Task: estimate the DFT-HSE06 result for YCu2Si2 in I4/mmm (remark: doubtful: it includes the strain energy of another functional's geometry).
Answer: E_f -0.6 eV atom⁻¹

Task: estimate the r2SCAN+D3(BJ)-ATM result for Ge substituting for Ga (site 1 of 3) in Ga5AlN6 in Pmm2 (1 in 20).
Answer: energy of substitution 2.5 eV

Task: estimate the DFT-PBEsol result for the (10-10) surface of Ta4W2Mo3 in P-3m1 (3.9 Å film).
Answer: density of states N(E) averaged over approximately E_F ± 0.2 eV 1.200 states/eV per atom

Q: What does DFT-PBEsol give for the point defect Bi_i× in Cs2NaBiCl6 in Fm-3m (30-atom cell, μ_i = μ_i(pure element))?
A: The formation energy is 3.5 eV.

Q: What does DFT (LDA) give for vanadium incorporated on the Co sublattice in cubic Laves phase NbCo2 (sublattice concentration 1/16) (remark: doubtful: the average over energy may be far from the value at the Fermi level itself, and can even change the other way)?
A: The density of states N(E) averaged over approximately E_F ± 0.4 eV is 1.369 states/eV per atom.

Task: estimate the DFT-r2SCAN result for Se substituting for I (3-fold site) in RbBeI3 in C2/m (1 in 18).
Answer: theoretical width of the largest electronic gap close to E_F 3.454 eV and theoretical E_gap (HOMO-LUMO) 1.041 eV

Q: What does DFT-r2SCAN give for a slab cut parallel to the (110) plane of Ti3V (thickness ≈ 11 Å, Ta substituted for the outermost Ti)?
A: The density of states N(E) averaged over approximately E_F ± 0.2 eV is 1.549 states/eV per atom.

Task: estimate the r2SCAN+D3(BJ) result for a neutral Se vacancy (site 4 of 4) in TiZr2TaSe8 in C2/m (24-atom cell, from the pure elements).
Answer: formation energy 3.7 eV

Q: What does r2SCAN+SOC give for the TiTaWAl(110) surface in P4mm (thickness t = 6.9 Å)?
A: The density of states N(E) averaged over approximately E_F ± 0.2 eV is 0.828 states/eV per atom.

Task: estimate the DFT-PBEsol result for Rh2In2Sn in P4/mbm.
Answer: density of states N(E) averaged over approximately E_F ± 0.4 eV 0.438 states/eV per atom

Q: What does DFT-r2SCAN give for Mg8Pt2Bi3 in Cmmm (remark: doubtful: it includes the strain energy of another functional's geometry)?
A: The E_f is -0.4 eV atom⁻¹.

Q: What does DFT-HSE06 give for the CaCo4In6(001) surface in I-42m (thickness t = 9.5 Å)?
A: The work function φ is 4.4 eV.